Calculated properties

crystal  space group  method  reflectance (450 nm) [%]  reflectance (550 nm) [%]  reflectance (633 nm) [%]  reflectance (650 nm) [%]
TaIr2  C2/m  r2SCAN  57  56  56  56
MgZr2Au6  C2/m  r2SCAN  49  51  49  49
Zr3Rh2  P4/mmm  r2SCAN  41  53  61  63
LiNi4Al3  P4/mmm  r2SCAN  44  46  56  57
Zr12RhIn3  P4/mmm  r2SCAN  53  59  61  61
ScPtIn  Pnma  r2SCAN  48  51  52  52
Ba2Cu2Al  Immm  r2SCAN  47  58  58  58
Ca2Ir3CuSi4  P-4m2  r2SCAN  42  63  73  73
Hg2SeS  P-4m2  r2SCAN+rVV10  31  31  28  28
ScTiRuRh  P4mm  r2SCAN  50  49  50  50
antiperovskite Ti3TlN  -  r2SCAN  54  54  45  44
Ba3YMg4  P4/mmm  r2SCAN  53  48  47  47
MgHf2Zr  P4/mmm  r2SCAN  56  56  62  63
IrAuZn  P4/nmm  r2SCAN  59  63  65  65
SmPd2Si  Pnma  r2SCAN  44  54  54  55
Sr2Mg4InGe3  P-4m2  r2SCAN  49  41  39  39